crystal; symmetry; case; functional; remark; result
B at the (21-31) twin boundary in hcp Ru; -; one solute atom per 0.93 nm²; r²SCAN; "only its sign was checked against measurements; the host has moments that may be an artifact"; "Rice-Wang change in work of separation per solute atom, solute at its most stable site on either fracture surface (negative if embrittling) 0.45 eV; W_sep(segregated) − W_sep(clean), solute at the lowest-energy site on either fracture surface 0.08 J m-2"
amorphous phase of In-Ga-Zn-O with 1:2:1 cation stoichiometry; -; "In atom (with a share of the trapped electrons; neighbours O at 2.12, 2.17, 2.26 and 2.28 Å; nearest metal Ga at 2.64 Å; 1.74 Å from the defect) at an O vacancy (charge 0; the missing O was bonded to 1 In and 2 Ga; nearest metals Ga at 1.4 Å, In at 1.7 Å, Ga at 2.9 Å, Zn at 3.3 Å and Ga at 3.4 Å)"; HSE06 on r2SCAN geometries; "such values missed their lab check, which had only other elements; a learned potential made the glass"; "¹¹⁵In nuclear quadrupole coupling constant (C_Q) -365 MHz; asymmetry ηQ of the quadrupole coupling tensor 0.36"
isolated system of one neutral neon atom and one neutral arsenic atom; -; for the lowest-energy unrestricted determinant found; scalar-relativistic r2SCAN; -; "number of excess majority-spin electrons at a distance of 1 Å 1; number of excess majority-spin electrons at a distance of 1.1 Å 1; number of excess majority-spin electrons at a distance of 1.2 Å 1; number of excess majority-spin electrons at a distance of 1.3 Å 1; number of excess majority-spin electrons at a distance of 1.4 Å 1; number of excess majority-spin electrons at a distance of 1.5 Å 1"
vanadium carbide (VC); Fm-3m; -; r²SCAN; run without spin, though r2SCAN would give the crystal moments; "mean Bader charge on vanadium 1.58 e; mean Bader charge on carbon -1.58 e"
atomic oxygen adsorbed on suspended monolayer 2H-WS2 subjected to 4% equibiaxial tension; -; -; HSE06; not checked against measurements; binding energy of the free neutral atom to the sheet (positive if bound) 3.01 eV
one Ta atom filling a monovacancy 5.4 Å beneath the Cu(100) surface; -; -; rev-vdW-DF2; -; "Ta z-coordinate relative to the top atoms of the clean slab (positive towards vacuum) -5.29 Å; off-center displacement of Ta 0.07 Å; shortest Ta–Cu distance 2.58 Å; Bader charge on Ta 1.01 e; maximum host-atom displacement Δr_max 0.17 Å"
the reaction ScI3* + Al* → ScI2* + AlI* on Al/Sc-terminated Al3Sc(111); -; -; optB88-vdW//rev-vdW-DF2; the same calculation in rev-vdW-DF2 missed its lab check; transition-state energy relative to the separately adsorbed reactants 0.95 eV
initially bare CoSi2(111), ending in a Si-Co-Si trilayer, after adsorbing 16.4 F per nm²; -; removal of one surface atom as SiF4(g), 1.10 nm^2 surface supercell; rev-vdW-DF2//r2SCAN+rVV10; "not checked against measurements; a rebuilt layer, which a real surface needn't reach; an upper bound; r2SCAN+rVV10's magnetism here may be an artefact"; minimum removal energy over the sites sampled, any ligands coming from the surface 0.65 eV
rock salt titanium nitride; -; Y replacing Ti; RPBE; not checked against measurements; "defect relaxation volume 9.8 Å³; rate of change of formation energy with (001) in-plane biaxial tensile strain -247 meV/%; formation energy change per unit tensile strain under [100] uniaxial stress -101 meV/%"
reaction Al(CH3CH(CH2)CH3)3(g) + IrH(PF3)4(g) → IrAl(s) + 3 CH3C(CH2)CH3(g) + 4 PF3(g) + 2 H2(g); -; -; ωB97M-V with measured sublimation enthalpies and rev-vdW-DF2's formation energy of the solid; this method missed its lab check; 298 K reaction enthalpy 2.62 eV
gas-phase reaction Hf(NEtMe)(OMe)3 → Hf(OMe)3 + NEtMe; -; -; a collision-limit estimate on CCSD(T)//PBE0-D3(BJ); not checked against measurements; "log10 k∞ (s⁻¹), upper bound, 200 °C -20.9; log10 k∞ (s⁻¹), upper bound, 300 °C -13.6; log10 k∞ (s⁻¹), upper bound, 400 °C -8.4"
otherwise H-terminated Si(001)-2×1; -; "cell's unreacted Si-H bonds (14, held in place) around the step Cl* + H* → HCl(g) (with one atom from each of two neighbouring top atoms that aren't dimerised (SiH-Cl and SiH-H); each site atom also has an outer H), supercell cross-section 2.4 nm²"; PBEsol Born charges; "not checked against measurements; rough, from few k-points"; total IR intensity of their stretching modes before the reaction step (electric field normal to the surface) 169 km/mol
wurtzite GaN with Sc on 25% of the cation sites; -; (0001) film at -2% biaxial strain, one quasi-random Ga36Sc12N48 cell; LDA; the same calculation in r2SCAN+rVV10 missed its lab check; "basal-plane high-frequency permittivity ε∞,11, 3 ∥ c 5.97; ε∞ parallel to c 6.21"
w-AlN with 12.5% of the cation sites occupied by Mg and 12.5% by Zr (dopants in fully substituted c-axis columns); -; supercell of Al36Mg6Zr6N48, σij = 0 for all components; PBEsol; -; longitudinal wave velocity along the c axis at constant electric displacement 9.16 km/s
otherwise clean Si0.25Ge0.75 (001) surface with its 2×1 reconstruction; -; reaction H* + H* → H2(g) (recombinative desorption) at the two atoms of one dimer (Si-H and Si-H), periodic surface cell, 2.51 nm²; r2SCAN+rVV10; "this method missed its lab check on barriers; one random arrangement of the alloy"; "activation energy 2.46 eV; reverse barrier height with respect to the products in their adsorbed state 0.48 eV"
the gas-phase dissociative ionization e⁻ + SiH2(tBu) → SiH(tBu)⁺ + H + 2 e⁻; -; -; PBE0-D3(BJ)//ωB97X-D3(BJ); not checked against measurements; Eth (thermochemical, 0 K) 10.51 eV